Ba3 Cu2 F2 O4 (space group I4/mmm, No. 139)
functional: DFT (r2SCAN)
electron mass (in the ab plane): 0.58 m_e